First-principles data

an extra oxygen atom in an interstitial position near the (001) Si/SiO2 boundary (atomistic model 3) (2.4 Å deep in the amorphous SiO2 measured from interface #1, number of Si bonds 2 for charge 0 e and 2 for charge -2 e) was studied in hybrid DFT (HSE06) (remark: one site in one model; shallow levels aren't counted; the defect moves or rebonds away from this site; its depth differs with its charge), where its ground-state charge state in the p-type limit (EF at the Si VBM) equals 0.00 e and its equilibrium charge state at EF = EC in Si equals -2 e.